Formula, Space group, Theory, ΔEf [eV per atom]
Li6Ba2Mg, C2/m, r2SCAN+rVV10, 0.0